DFT results

Compound; Symmetry; Functional; Remark; Result
CaSi2B2O8; Pnma; r2SCAN meta-GGA; -; "me* along a 0.54 m_0; electron effective mass along the b axis 0.56 m_0; electron m* (∥ c) 0.56 m_0"
SrAl4Sb2O12; No. 87; HSE06 hybrid DFT; -; calculated band-gap energy 5.30 eV
δ-Ni2Al3; P-3m1; r2SCAN meta-GGA; -; bulk modulus K 146 GPa
TaMnSi; Amm2; r2SCAN meta-GGA; -; magnitude of the Mn spin magnetic moment with spin-orbit coupling 2.55 μ_B
NaCu6InO8; Pm-3; r2SCAN shifted to the HSE06 gap; -; "absorption coefficient at 589 nm from direct transitions 0.00 per μm; ideal solar cell efficiency η (thickness L = 0.5 μm, direct absorption) 5.7 %"
Ca4Pd7Au6 intermetallic; No. 229; r2SCAN meta-GGA; -; "spectral position of the reflectivity minimum 580 nm; minimum reflectance of the dip 46 %"
C13H17ClN2O; No. 2; r2SCAN+rVV10 shifted to the HSE06 gap; -; "energy at which direct absorption first reaches 1 per micrometre 4.87 eV; calculated E_onset − Eg 0.01 eV; energy at which direct absorption first reaches 10 per micrometre 4.96 eV; absorption coefficient at 589 nm from direct transitions 0.00 per μm; ideal solar cell efficiency η (thickness L = 0.5 μm, direct absorption) 0.0 %"
MnSO4; No. 15; r2SCAN+U; -; "average Mn Bader charge 1.62 e; average S Bader charge 4.08 e; average O Bader charge -1.43 e"
Tb3SbO7; No. 63; r2SCAN meta-GGA; -; "elastic modulus c11 269 GPa; elastic modulus c12 103 GPa; elastic modulus c13 111 GPa; elastic modulus c22 306 GPa; elastic modulus c23 123 GPa; elastic modulus c33 319 GPa"
PrTbH2Br4; No. 187; HSE06 hybrid DFT; 4f levels left out; calculated band-gap energy 4.42 eV
Mn(H2PO4)2·4H2O; No. 2; r2SCAN+U+rVV10; -; "elastic modulus c11 47.8 GPa; elastic modulus c12 22.4 GPa; elastic modulus c13 19.0 GPa; elastic modulus c22 64.2 GPa; elastic modulus c23 28.0 GPa; elastic modulus c33 56.3 GPa"
LiMn(PO4)(OH); P-1; r2SCAN+U; -; "effective mass mn* for electrons 20° away from [111] 1.2 m_0; me* at 14° from c 1.6 m_0"
Sc3ZrRu2 intermetallic; No. 123; r2SCAN meta-GGA; -; "plasma energy ħω_p 4.42 eV; √⟨v_F²⟩ 4.20 ×10⁵ m/s; ρλ 11.6 ×10⁻¹⁶ Ω m²; lowest Drude plasma frequency 3.16 eV; max. plasma freq. 4.93 eV; product of resistivity and electron mean free path along the most favourable axis 9.68 ×10⁻¹⁶ Ω m²"
sodium nickel rhodium sulfide (Na3NiRh3S8); No. 166; r2SCAN meta-GGA; -; "electron eff. mass (ab plane) 0.65 m_0; electron m* (∥ c) 0.91 m_0"
SrPd4Pt intermetallic; No. 65; r2SCAN meta-GGA; -; "absorption cross section per unit volume of a small sphere in water from 400 to 700 nm 18 μm²/μm³; absorption cross section per unit volume of a small sphere in water from 700 to 1350 nm 4.3 μm²/μm³"
manganese iron chromium selenide (MnFeCrSe4); No. 91; r2SCAN meta-GGA; -; "average Mn Bader charge 1.13 e; average Fe Bader charge 1.18 e; average Cr Bader charge 1.27 e; average Se Bader charge -0.90 e"
La3YRu2 intermetallic; No. 12; r2SCAN meta-GGA; -; "plasma energy ħω_p 2.70 eV; √⟨v_F²⟩ 3.59 ×10⁵ m/s; ρλ 26.1 ×10⁻¹⁶ Ω m²; lowest Drude plasma frequency 2.01 eV; max. plasma freq. 3.09 eV; product of resistivity and electron mean free path along the most favourable axis 21.7 ×10⁻¹⁶ Ω m²"
LaAgZn2; Pnma; r2SCAN meta-GGA; -; density of states at the Fermi level 0.71 per eV per atom
AuSbOS; P21; r2SCAN shifted to the HSE06 gap; -; "index of refraction for b-polarized light (589 nm) 2.51; refractive index at 589 nm nearly normal to the ab plane 2.67; refractive index n at 9° from [100] (λ = 589 nm) 2.69"
Np2Zr2O5Se2; I4/mmm; r2SCAN meta-GGA; -; "energy above the ground-state hull 21 meV per atom; E_coh 6.74 eV atom⁻¹; ρ 7.39 g/cm3; formation energy with SOC -3.124 eV atom⁻¹"
C12H9MnO3S; No. 11; r2SCAN+rVV10; -; energy spacing of the two uppermost valence bands 0.10 eV
C8H22I6N2; No. 2; HSE06 hybrid DFT; -; "calculated minimum vertical gap between the valence and conduction bands 2.29 eV; calculated SOC-corrected band gap 1.98 eV; calculated minimum direct band gap with spin-orbit coupling 2.03 eV"
Sn2GeF6; No. 2; r2SCAN meta-GGA; -; "shortest Ge–F bond length 1.86 Å; shortest Sn–F bond length 2.05 Å"
chalcopyrite AgGaSe2; -; r2SCAN with spin–orbit coupling; -; "valence-band ΔSO 0.22 eV; magnitude of the valence-band spin splitting 27 meV; valence-band spin-splitting constant 0.40 eV Å; conduction-band spin splitting Δc 0.00 meV; CB spin-splitting coefficient α 0.09 eV Å"
lanthanum aluminum germanide (La3Al4Ge2); No. 12; r2SCAN meta-GGA; -; "shortest Al–Ge bond length 2.50 Å; shortest La–Al bond length 3.31 Å"
strontium calcium iridium oxide (Sr3CaIr2O9); No. 14; HSE06 hybrid DFT; -; "maximum magnitude of the atomic-sphere moment μ(Ir) 0.89 μ_B; maximum magnitude of the atomic-sphere moment μ(O) 0.19 μ_B"
Ca4RhCu; C2/c; r2SCAN meta-GGA; -; "CIELAB lightness L* 80; color coordinate a* -1; b* value 10; CIE 1976 a,b chroma 10"
V2MoCr; Imm2; r2SCAN meta-GGA; -; "shortest V–Cr bond length 2.56 Å; shortest V–Mo bond length 2.56 Å"
Ti6FeNi intermetallic; No. 139; r2SCAN meta-GGA; -; "normalized volume derivative of the magnetic moment, (V/M)(dM/dV) 6.84; bulk modulus B 125 GPa"
Y3PdZn8; R3m; r2SCAN meta-GGA; -; "Y-4d N(EF) per eV per Y atom 0.93; Pd-4d N(EF) per eV per Pd atom 0.17; Zn-3d N(EF) per eV per Zn atom 0.011"
BiZnO2F; No. 11; r2SCAN+rVV10; -; "energy above the ground-state hull 73 meV per atom; E_coh 3.96 eV atom⁻¹; ρ 7.55 g/cm3; formation energy with SOC -1.717 eV atom⁻¹"
YMg5; P4/mmm; r2SCAN meta-GGA; -; "nearest-neighbour Mg–Mg distance 3.07 Å; shortest Y–Mg bond length 3.32 Å"